First-principles data

Ni$_4$CaP$_2$ in R-3m was studied in r2SCAN, where its interband ε2 (0.5 eV) equals 46, its interband ε2 (0.75 eV) equals 28, its interband ε2 (1 eV) equals 23, its interband ε2 (1.25 eV) equals 18, its interband ε2 (1.5 eV) equals 15 and its interband ε2 (2 eV) equals 13.

W$_6$VTa$_5$ in Immm was studied in r2SCAN, where its mean Bader basin volume (Ta) equals 14.6 Å³, its mean Bader basin volume (V) equals 10.6 Å³ and its mean Bader basin volume (W) equals 18.9 Å³.

Within r2SCAN, In$_3$Ca$_4$ in R-3 is found to have an interband ε2 (3 eV) of 7.2 and an interband ε2 (5 eV) of 3.8.

Within r2SCAN, ZnPd$_3$La$_2$As$_4$ in P-4m2 is found to have a field gradient Vzz (La) of -1.68 ×10²¹ V/m², a field gradient's asymmetry (La) of 0.16, a quadrupole coupling size (La) of 8.37 MHz, a highest NQR line (La) of 1.79 MHz, a field gradient Vzz (Zn) of -0.94 ×10²¹ V/m² and a field gradient's asymmetry (Zn) of 0.00.

TlScS$_2$O$_8$ in P-3m1 was studied in r2SCAN shifted to the HSE06 gap, where its onset of direct absorption at 1 per μm equals 6.43 eV, its calculated onset above band gap equals 0.26 eV, its onset of direct absorption at 10 per μm equals 6.58 eV, its direct absorption at 589 nm equals 0.00 per μm and its efficiency of an ideal solar cell 0.5 μm thick by direct absorption equals 0.0 %.

Within r2SCAN, GaNb$_2$C in R3m is found to have a shear modulus of 115 GPa, a Young's modulus of 287 GPa, a Poisson ratio of 0.25, a density of 7.71 g/cm³, a hydrostatic bulk modulus of 189 GPa and a universal anisotropy index of 0.20. Experimentally, GaNb2C (P63/mmc) has a density of 7.73 g/cm³.

Within r2SCAN, Al$_4$Cu$_4$Sr in I4/m is found to have a formation energy of -0.25 eV per atom.

Within HSE06, Zr$_3$Y$_4$O$_{12}$ in P-1 is found to have a calculated band gap of 5.87 eV.